* Pca2₁ ZrO2 with Ce on 6.25% of cation sites, the dopants filling neighbouring cation planes one after another along b, Zr30Ce2O64 cell at zero stress, coherent polarization reversal along the Pbcm pathway, O ions moving across the cation planes: r2SCAN+rVV10 volume per cation site (TS) 33.48 Å3, theoretical band gap (at the transition state) 2.5 eV